Simulation summary

| crystal | symmetry | system | functional | nearest-neighbour Au–Si distance, charge state +1 [Å] | nearest-neighbour Au–Si distance, charge state 0 [Å] | nearest-neighbour Au–Si distance, charge state -1 [Å] |
|---|---|---|---|---|---|---|
| FeSi-type ruthenium monosilicide | P213, no. 198 | Au(i) center | HSE06 | 2.21 | 2.21 | 2.21 |